Q: What does DFT-r2SCAN give for In2Ag2MgBa in P-3m1, #164?
A: The shear modulus is 21.5 GPa, the Young's modulus E is 55.9 GPa, the Poisson ratio is 0.30, the crystallographic density Dx is 6.31 g/cc, the bulk modulus is 46.0 GPa and the universal anisotropy factor AU is 0.66.